First-principles data

Calculations on Mo(OH)* → MoO* + H* on the Si-terminated Mo$_3$Si(110) surface with harmonic transition-state theory on optB88-vdW//rev-vdW-DF2 (remark: the same calculation in rev-vdW-DF2 missed its lab check on barriers; the barrier may be too low, as DFT didn't follow the whole path) yield a 200 °C forward rate constant, log10(k/s⁻¹) of -1.4, a 300 °C forward rate constant, log10(k/s⁻¹) of 1.0, a 400 °C forward rate constant, log10(k/s⁻¹) of 2.7 and a base-10 logarithm of the per-site reverse rate constant in s⁻¹ at 300 °C and unit coverages of 1.9.
With r2SCAN-D4/SMD//B3LYP-D4, we obtain for the aqueous cleavage of the Si-Sn bond of SiH2(OH)-SnH3 (a cluster model of SiGeSn) by HF (3 further explicit waters, etchant at 1 mol/L, associative path) (remark: this method missed its lab check) a maximum Gibbs energy rise from the reactants or any minimum to a later transition state at 25 °C of 50.1 kJ/mol and a log₁₀(k$_{TST}$/s⁻¹) per bond (25 °C, [etchant] = 1 M) of 4.0.
Calculations on N_Se in freestanding 1L WSe$_2$ (2H phase, biaxial strain ε = +4%) with rev-vdW-DF2 (remark: not checked against measurements) yield a defect formation energy in the neutral charge state, with chemical potentials set by N$_2$ gas and solid Se of 1.37 eV.
Calculations on gaseous CH3SCH2 with ωB97M-V//ωB97X-D3(BJ) (remark: not checked against measurements) yield an adiabatic electron affinity including structural rearrangement of the anion of 2.24 eV.
With rev-vdW-DF2//r2SCAN+rVV10, we obtain for the reaction Ru(PhEt)(Et-chd) → Ru(PhEt)* + Et-chd* (Ru(PhEt)(Et-chd) = (1-ethyl-1,4-cyclohexadiene)(ethylbenzene)ruthenium) at a full inhibitor layer of ethanol (bound by EtOH → C2H5O* + ½ H2; 5.7 per nm²), less one molecule per cell, on bare Ru(0001) surface (cell footprint 1.57 nm²) (remark: not checked against measurements; the inhibitors move aside, over an unknown barrier) an energy of the adsorbed products relative to the separated reactants of 0.98 eV.
With r2SCAN, we obtain for the $\mathrm{Ag_{C}}$ defect in cubic diamond (C) (global-minimum configuration found for each charge state) (remark: the spin is unsure) a charge-state transition level (0/-1) referenced to the VBM of 2.91 eV, a pressure coefficient of the (0/-1) charge transition level with respect to the valence band edge of 3 meV/GPa and a pressure coefficient of the energy separation from the (0/-1) level up to the CBM of 2 meV/GPa.
Calculations on an O atom (bonded to 1 In and 2 Ga; 3.22 Å from the defect) at interstitial H (charge +1; as a hydroxyl; nearest metals Ga at 2.3 Å, Zn at 2.5 Å, Ga at 2.5 Å, Ga at 2.5 Å and Zn at 2.8 Å) in a-InGaZnO (In:Ga:Zn = 1:4:1) with HSE06 on r2SCAN geometries (remark: such values missed their lab check; a learned potential made the glass; the sign means little, as η is near 1) yield a nuclear quadrupole coupling constant C_Q of ¹⁷O of 4.84 MHz.
Calculations on the $\mathrm{Co_{i}}$ defect in polar orthorhombic ZrO$_2$ (μ$_i$ = μ$_i$(pure element) for every species) with HSE06 (remark: a lower state may be missing; a hybrid suits this metal reservoir poorly; not checked against measurements) yield a ΔH$_f$ (E$_F$ = E$_{VBM}$ + E$_g$/2) of 1.75 eV, a most stable charge state with the Fermi level at midgap of 2 e, a formation energy (charge +4, Fermi level at VBM) of -5.75 eV, a formation energy (charge +3, Fermi level at VBM) of -5.49 eV, a formation energy (charge +2, Fermi level at VBM) of -3.77 eV and a formation energy (charge +1, Fermi level at VBM) of -0.90 eV.
With r2SCAN, we obtain for the $\mathrm{H_{i}}$ defect in ZnO (charge +1, C3v symmetry, local vibrational mode: the highest of 3, mainly a stretch of O-H) an anharmonic fundamental wavenumber without mode coupling of 3514 1/cm, an anharmonic first-overtone frequency of 6843 1/cm, an anharmonically corrected fundamental band position after H-to-D exchange of 2592 1/cm, an anharmonic isotopic frequency ratio ν_H/ν$_D$ of 1.356 and a relative frequency shift due to anharmonicity Δν$_{anh}$/ν$_{harm}$ of -4.9 %.
Calculations on a pair of neutral Mn and Bi atoms in vacuum (lowest state found, impact parameter b = 0, vs. E$_{cm}$) with scalar-relativistic ωB97M-V (remark: not checked against measurements) yield a minimum approach distance at an energy of 1000 eV of 0.662 Å and a minimum approach distance at an energy of 3000 eV of 0.480 Å.
With ωB97M-V//ωB97X-D3(BJ), we obtain for the gas-phase dissociation MoPhF5⁺ (rearranged) → MoF5 + Ph⁺ (remark: not checked against measurements) a reaction energy for dissociation at 0 K of 1.51 eV.
Calculations on AlN in the zinc blende structure with beryllium occupying 8.33% of the cation sites and oxygen 8.33% of the anion sites (fully relaxed Al$_{44}$Be$_4$N$_{44}$O$_4$ supercell, one special quasi-random structure) with r2SCAN+rVV10 yield a mean Bader charge on Al atoms of 2.50 e, a mean Bader charge on Be atoms of 1.74 e, a mean Bader charge on N atoms of -2.49 e and a mean Bader charge on O atoms of -1.76 e.
Calculations on oxygen vacancy (V_O) in amorphous indium gallium zinc oxide with In:Ga:Zn = 1:1:2 (E$_F$ at the CBM, referenced to ½O$_2$) with HISS (remark: a learned potential made the glass; not checked against measurements) yield a σ(E$_f$,min + E$_m$,LR) over samples, q = +2 of 0.18 eV.
With optB88-vdW//PBE0-D3(BJ), we obtain for the gas-phase reaction CH2CHCHO → CH2CH + HCO (remark: not checked against measurements) a reaction enthalpy at 298 K of 390.1 kJ/mol.
Calculations on the $\mathrm{Ru_{i}}$ defect in cuprite (Cu$_2$O) (μ$_i$ = μ$_i$(pure element) for every species) with HSE06 (remark: a lower state may be missing; the guest may have taken a host atom's site; a hybrid suits this metal reservoir poorly; not checked against measurements) yield a ΔH$_f$ (E$_F$ = E$_{VBM}$ + E$_g$/2) of 4.06 eV, a most stable charge state with the Fermi level at midgap of 0.00 e, a formation energy (charge +1, Fermi level at VBM) of 3.06 eV and a formation energy (charge 0, Fermi level at VBM) of 4.06 eV.
With HSE06 on r2SCAN+rVV10 geometries, we obtain for a proton bound to O at the 180° domain wall on (010) in polar orthorhombic (Pca21) ZrO2 (with the tetragonal pattern kept and the polar layers in register, charge +1, defect at (0.25, 0.75, 0.25) of the non-polar parent's cell, 3-fold O site, one defect per 54 Å² of wall) (remark: not checked against measurements; the proton changes its anion as the wall passes; uncorrected for its images' field, which can attract the wall) an abs(ΔE) between the two domains of 0.008 eV.
With r2SCAN+rVV10 on rev-vdW-DF2 geometries, we obtain for an ordered monolayer of the carboxylic acid C12H24O3 (R-COOH → RCOO* + ½ H2, R = 11-hydroxyundecyl) on bare W(110) (4.72 molecules per nm², 1 per cell) (remark: this kind of calculation missed its lab check; such changes were mostly too negative) a work function change upon coating of -1.96 eV.
With HSE06, we obtain for Be on Si's site in diamond cubic Si (Fd-3m) (net spin 1 μB at charge -1 and 0 μB at charge -2) (remark: such energies were too low in their lab check) a vertical emission energy for radiative capture of an electron by the defect in charge state -1 of 0.58 eV and a vertical photoionisation energy for hole release from charge state -1 of 0.56 eV.
With rev-vdW-DF2//r2SCAN+rVV10, we obtain for B$_2$H$_6$(ads) on a-SiO$_2$, OH site density 4.1 /nm² (adsorbed without dissociation, 0.69/nm²) (remark: the same calculation in r2SCAN+rVV10 missed its lab check; one small patch, and a learned potential made the glass; the surface is metastable, as it has a lower form) an adsorbate binding energy E$_b$ (more negative = stronger binding) of -0.39 eV.
Calculations on the step along [010] on the (100) surface of Cu (Fm-3m) (unreconstructed, one layer high, from the vicinal (301) surface with terraces 5.3 Å wide) with LDA on rescaled PBEsol geometries (remark: such dipoles came out smaller than the few measured ones) yield a dipole moment per step-edge period μ$_{step}$ (positive for a work function decrease) of 0.076 D.
With r2SCAN+rVV10 with PBEsol's Born charges and ε∞, we obtain for Ga-doped rutile TiO$_2$ with 2 Ga replacing Ti and 1 O vacancy per 8 formula units (coherent (110) epitaxy on SnO$_2$, most stable of the configurations tested, P1, ideal rutile setting with a ≤ b, single-domain state at 0 K, strain held fixed) (remark: this method missed its lab check; for one orientation of the dopants; the cell is polar, so this may be a frozen ferroelectric's response; undoped rutile TiO2 comes out much too soft) an effective out-of-plane k value over ±1 MV/cm of 33.5, a polarisation response to a 1 MV/cm field normal to the film, in the less polarisable sense of 2.87 μC cm⁻² and an out-of-plane W$_{st}$ at 1 MV/cm (stiffer field polarity) of 1.43 J/cm³.
With CCSD(T)//ωB97X-D3(BJ), we obtain for electron-impact ion-pair formation from gas-phase GeCl$_2$(OH)$_2$ yielding GeCl$_2$(OH)⁺ and OH⁻ (remark: not checked against measurements) a thermochemical threshold at 0 K of 10.79 eV.
With optB88-vdW//r2SCAN+rVV10, we obtain for the reaction O-H* + Mo(PhEt)2 → O-Mo(PhEt)(PhEt·H)* (Mo(PhEt)2 = bis(ethylbenzene)molybdenum) at a full inhibitor layer of bis(dimethylamino)dimethylsilane (bound by SiMe2(NMe2)2 + H* → SiC4H12N* + C2H7N; 1.8 per nm²) on amorphous Al$_2$O$_3$ with 7.2 OH/nm² (cell footprint 1.11 nm²) (remark: not checked against measurements; a spectator ligand has slipped on or left its metal; an unconfirmed saddle; one patch of a glass that a learned potential made; the slab has a lower form) a saddle-point energy relative to the isolated reactants of 2.08 eV and a change in transition-state energy due to the inhibitor (inhibited − uninhibited, most favorable site on each) of 2.05 eV.
Calculations on P21/c monoclinic HfO$_2$ with cation-site Y (6.25%) and anion-site F (3.12%) (fully relaxed Hf$_{30}$Y$_2$O$_{62}$F$_2$ supercell, one special quasi-random structure) with HSE06 on r2SCAN+rVV10 geometries (remark: not checked against measurements) yield a calculated bandgap (counting any defect levels) of 5.78 eV.